Calculated properties

Within r2SCAN+rVV10, the reaction BH2* → BH* + H* (decomposition of an adsorbed fragment; the group's H moves to a surface C atom that is two bonds from its site) at two neighbouring top atoms (C-BH2 and bare C) on otherwise H-covered 4H-SiC(000-1) (0.98 nm² cell) is found to have a H-C distance at the transition state (a bond that the reaction forms) of 1.47 Å, a B-H distance at the transition state (a bond that the reaction breaks) of 1.56 Å and a lower bound on the transition state's imaginary frequency of 1629 cm-1. Within PBEsol on rescaled r2SCAN geometries, an isolated 0.69 nm thick (112) slab of titanium trialuminide [I4/mmm, tetragonal] (D022 structure, 3 atomic layers) (remark: this method missed its lab check on elements' work functions) is found to have a work function of 4.21 eV. Within LAK, cubic tantalum mononitride (remark: not checked against measurements; the lattice has imaginary phonons at 295 K in one or more functionals) is found to have a product ρλ of resistivity and mean free path (constant mean free path) of 4.65 ×10⁻¹⁶ Ω m². The reaction HfCl4* → Hf vacancy + HfCl4(g) at a top Hf atom (originally bonded to 6 F) on HfF4(100) (1.52 nm² cell) was studied in HSE06-D3(BJ)//r2SCAN+rVV10 (remark: not checked against measurements; a state may be metastable), where its desorption energy of the etch product equals 2.12 eV. Within r2SCAN meta-GGA, substitutional N at the O site in a-InGaZnO with In:Ga:Zn = 1:1:2 (where the host O had one 1.97 Å bond to Zn and three bonds to In of 2.12, 2.17 and 2.30 Å) (remark: a learned potential made the glass; not checked against measurements, and a related check on crystals missed; one site in one model) is found to have a reaction energy of filling the O vacancy (negative if favourable) (from ½N2, charge 0 when empty and -1 when filled, Fermi level at the conduction band minimum) of 0.40 eV and a reaction energy of filling the O vacancy (negative if favourable) (from ½N2, charge +2 when empty and -1 when filled, Fermi level at the conduction band minimum) of 1.02 eV. Within r2SCAN-D4/SMD//B3LYP-D4 with no outer waters, the aqueous conversion of [RuO(HO2)(O2)(OH)(H2O)] (trigonal bipyramidal, triplet, ligand bound by 2 O, protonated at O) to [RuO(HO2)2(OH)2] (trigonal bipyramidal, singlet, ligand bound by 2 O, protonated at O ×2) (balanced by liquid water; ligand, in any protonation state: peroxide) (remark: not checked against measurements; a ligand is largely a radical, so the oxidation state is only formal) is found to have a standard Gibbs energy change at 25 °C of -21.0 kJ/mol. An O atom (bonded to 2 In, 1 Ga and 1 Zn; 3.05 Å from the defect) at an O vacancy holding two H (charge +2; as one H on metal and a hydroxyl; the missing O was bonded to 3 In and 1 Zn; nearest metals In at 2.1 Å, In at 2.1 Å, In at 2.6 Å, Zn at 2.7 Å and Ga at 3.2 Å) in amorphous InGaZnO4 (cooled at 3 K/ps) was studied in HSE06 on r2SCAN geometries (remark: such values missed their lab check; a learned potential made the glass; the sign means little, as η is near 1), where its quadrupole coupling C_Q of ¹⁷O equals 2.01 MHz. An O atom (bonded to 2 In and 2 Zn; 2.82 Å from the defect) at an O vacancy holding one H (charge +1; as H on metal; the missing O was bonded to 1 In and 3 Zn; nearest metals Zn at 1.9 Å, Zn at 1.9 Å, Zn at 2.5 Å, In at 2.7 Å and In at 3.3 Å) in amorphous indium zinc oxide with an atomic In:Zn ratio of 1:3 was studied in r2SCAN meta-GGA (remark: such values missed their lab check; a learned potential made the glass; the structure isn't a minimum in HSE06), where its quadrupole coupling C_Q of ¹⁷O equals 3.29 MHz and its field-gradient asymmetry η equals 0.71.